{"formula": "the gas-phase reaction Ir(Me-amd)3 + H2O → Ir(OH)(Me-amd)2 + HMe-amd", "case": "Me-amd: N,N'-dimethylacetamidinato", "xc": "transition-state theory on PBE0-D3(BJ)", "remark": "not checked against measurements; the saddle lies below the separated products; the barrier from the reactants' complex may be much higher", "log10 of the rate per molecule in s⁻¹ under 100 Pa of the co-reactant (200 °C)": -6.0, "log10 of the rate per molecule in s⁻¹ under 100 Pa of the co-reactant (300 °C)": -4.7, "log10 of the rate per molecule in s⁻¹ under 100 Pa of the co-reactant (400 °C)": -3.8}
{"formula": "the gas-phase reaction SeMe2 + NH3 → SeMe(NH2) + CH4", "xc": "transition-state theory on ωB97M-V", "remark": "not checked against measurements; the program warned about an electronic state; the barrier from the reactants' complex may be much higher", "log10 of the rate per molecule in s⁻¹ under 100 Pa of the co-reactant (200 °C)": -37.6, "log10 of the rate per molecule in s⁻¹ under 100 Pa of the co-reactant (300 °C)": -30.4, "log10 of the rate per molecule in s⁻¹ under 100 Pa of the co-reactant (400 °C)": -25.4}